Simulation summary

InNOZn (100) (Pca2_1), 11.7 Å thick film; GGA-PBEsol; computed VBM–CBM gap: 0.45 eV